{"formula": "BaTiO₃ (perovskite, 8 f.u. cell, 2 Ca in place of Ba, 2 Hf in place of Ti)", "case": "unstressed Cm phase, single quasi-random configuration, pseudocubic frame with a ≤ b ≤ c", "xc": "r2SCAN+rVV10", "remark": "not checked against measurements", "lattice parameter a [Å]": 3.987, "length of lattice vector b [Å]": 3.987, "c-axis lattice constant [Å]": 4.103, "unit-cell volume per formula unit (V/Z) [Å3]": 65.21, "mean octahedron–anion–octahedron bond angle [deg]": 172.0, "maximum deviation from 90° of the angles between lattice vectors [deg]": 0.3}
{"formula": "layered hexagonal phase of GaN containing zinc at 8.33% and hafnium at 8.33% of the cation sites, constrained to stay flat", "case": "epitaxially strained to the (0001) plane of the wurtzite phase at -2% biaxial strain, single Ga₄₀Zn₄Hf₄N₄₈ SQS", "xc": "r2SCAN+rVV10", "remark": "not checked against measurements", "lattice parameter a [Å]": 3.156, "c-axis lattice parameter [Å]": 5.237}
{"formula": "ZnS:Cd (25 cat%), layered hexagonal structure with the layers fixed flat", "case": "relaxed lattice parameters and positions (zero stress), one Zn₃₆Cd₁₂S₄₈ SQS, no configurational averaging", "xc": "LDA", "remark": "not checked against measurements", "lattice parameter a [Å]": 4.004, "c-axis lattice parameter [Å]": 5.630}
{"formula": "perovskite (CaTiO₃)_8 containing 1 substitutional Zn at Ca positions", "case": "unstressed, Pm symmetry, axes ordered a ≤ b ≤ c (pseudocubic)", "xc": "LDA", "remark": "not checked against measurements", "lattice parameter a [Å]": 3.747, "length of lattice vector b [Å]": 3.756, "c-axis lattice constant [Å]": 3.791, "unit-cell volume per formula unit (V/Z) [Å3]": 53.34}
{"formula": "Pca21-phase ZrO₂ with strontium on 3.12% of its cation sites, 1.56% of its O sites vacant to compensate and a further 3.12% vacant without compensation", "case": "relaxed lattice parameters and positions (zero stress), one Zr₃₁SrO₆₁ SQS, no configurational averaging", "xc": "r2SCAN", "remark": "not checked against measurements", "lattice parameter a [Å]": 5.293, "unit-cell dimension along the b axis [Å]": 5.076, "c-axis lattice parameter [Å]": 5.108}
{"formula": "polar orthorhombic (Pca21) HfO₂ with La on 6.25% of the cation sites and H on 3.12% of the anion sites", "case": "relaxed lattice parameters and positions (zero stress), one Hf₃₀La₂O₆₂H₂ SQS, no configurational averaging", "xc": "r2SCAN+rVV10", "remark": "not checked against measurements", "lattice parameter a [Å]": 5.257, "unit-cell dimension along the b axis [Å]": 5.049, "c-axis lattice parameter [Å]": 5.081}
{"formula": "layered hexagonal phase of GaN containing magnesium at 4.17% and tin at 4.17% of the cation sites, constrained to stay flat", "case": "relaxed lattice parameters and positions (zero stress), one Ga₄₄Mg₂Sn₂N₄₈ SQS, no configurational averaging", "xc": "r2SCAN", "remark": "not checked against measurements", "lattice parameter a [Å]": 3.326, "c-axis lattice parameter [Å]": 4.743}
{"formula": "rutile-phase TiO₂ containing 3 Sb and 1 Li in place of Ti atoms per 16 formula units", "case": "energetically most favorable arrangement found, stress-free (C2), referred to the ideal rutile cell with a ≤ b", "xc": "PBEsol", "remark": "not checked against measurements; the rutile cell can't hold a distortion that may lower it; its symmetry isn't settled", "lattice parameter a [Å]": 4.623, "length of lattice vector b [Å]": 4.626, "c-axis lattice constant [Å]": 2.983, "unit-cell volume per formula unit (V/Z) [Å3]": 31.89, "maximum deviation from 90° of the angles between lattice vectors [deg]": 0.4}
{"formula": "perovskite BaTiO3 with 1 W for Ti and 1 Ba vacancy in 8 formula units", "case": "lowest arrangement found, stress-free, space group R3m, pseudocubic axes a ≤ b ≤ c", "xc": "r2SCAN+rVV10", "remark": "not checked against measurements", "lattice parameter a [Å]": 3.992, "length of lattice vector b [Å]": 3.992, "c-axis lattice constant [Å]": 3.992, "unit-cell volume per formula unit (V/Z) [Å3]": 63.63, "mean octahedron–anion–octahedron bond angle [deg]": 172.8, "maximum deviation from 90° of the angles between lattice vectors [deg]": 0.1}
{"formula": "rs-ZnO with 4.17% Ce and 4.17% charge-compensating vacancies on the cation sites", "case": "relaxed lattice parameters and positions (zero stress), one Zn₄₄Ce₂O₄₈ SQS, no configurational averaging", "xc": "PBEsol", "remark": "not checked against measurements", "lattice parameter a [Å]": 4.292}
{"formula": "HfO₂:(Ca,W) in the polar Pca2₁ phase, on 6.25% and 6.25% of cation sites respectively", "case": "relaxed lattice parameters and positions (zero stress), one Hf₂₈Ca₂W₂O₆₄ SQS, no configurational averaging", "xc": "r2SCAN+rVV10", "remark": "not checked against measurements", "lattice parameter a [Å]": 5.235, "unit-cell dimension along the b axis [Å]": 5.027, "c-axis lattice parameter [Å]": 5.056}
{"formula": "zinc blende ZnO with Na on 8.33% of the cation sites and compensating vacancies on 4.17% of the O sites", "case": "stress-free, one quasi-random Zn44Na4O46 cell", "xc": "PBEsol", "remark": "not checked against measurements", "lattice parameter a [Å]": 4.580}
{"formula": "magnesium and tin co-doped zinc blende GaN, 25 at.% Mg and 25 at.% Sn on the cation sublattice", "case": "relaxed lattice parameters and positions (zero stress), one Ga₂₄Mg₁₂Sn₁₂N₄₈ SQS, no configurational averaging", "xc": "LDA", "remark": "not checked against measurements", "lattice parameter a [Å]": 4.616}
{"formula": "GaN:In (8.33 cat%), layered hexagonal structure with the layers fixed flat", "case": "epitaxially strained to the (0001) plane of the wurtzite phase at -3% biaxial strain, single Ga₄₄In₄N₄₈ SQS", "xc": "LDA", "remark": "not checked against measurements", "lattice parameter a [Å]": 3.086, "c-axis lattice parameter [Å]": 5.854}
{"formula": "polar orthorhombic (Pca21) Hf0.5Zr0.5O2 with Pr on 6.25% of the cation sites and compensating vacancies on 1.56% of the O sites", "case": "stress-free, one quasi-random Hf15Zr15Pr2O63 cell", "xc": "HSE06", "remark": "not checked against measurements", "lattice parameter a [Å]": 5.286, "unit-cell dimension along the b axis [Å]": 5.071, "c-axis lattice parameter [Å]": 5.113}
{"formula": "zinc blende Zn0.67Mg0.33O with Si on 2.08% of the cation sites and compensating vacancies on 2.08% of the cation sites", "case": "stress-free, one quasi-random Zn30Mg16SiO48 cell", "xc": "LDA", "remark": "not checked against measurements", "lattice parameter a [Å]": 4.493}